* SiHCl2 adsorbed at 4.0 PF3 nm⁻² precoverage on the Si-terminated tetragonal MoSi2(112) surface, simulation cell of 1.24 nm² in the surface plane: rev-vdW-DF2 (remark: an adsorbed state may be short-lived; the layer has a lower arrangement that the search missed; the search may have missed a lower arrangement of the layer) total net Bader charge summed over the adsorbate atoms -0.16 e, work function change upon adsorption, ΔΦ 0.17 eV, highest harmonic vibrational frequency of the adsorbate 2117 1/cm
* AsH3 on clean Si0.5Ge0.5(100)-p(2×2) with buckled dimers, 0.82 intact molecules per nm²: r2SCAN+rVV10 (remark: one random arrangement of the alloy; at best metastable, as a reacted form is lower in r2SCAN+rVV10) q_ads (Bader, net) 0.06 e, change in vacuum level on adsorption -0.69 eV